Simulation summary

Crystal, Space group, Method, Result
Cd₇Se₅Te₂, I-4m2, HSE06, theoretical largest energy gap near the Fermi level 1.278 eV; theoretical E_gap (HOMO-LUMO) 1.278 eV
Rh₅NiAl₄, P4/mmm, r²SCAN, density of states within about 0.2 eV of the Fermi energy 0.338 states/eV per atom; spin polarisation near the Fermi level -46.64 %; maximum local spin moment 1.091 Bohr magnetons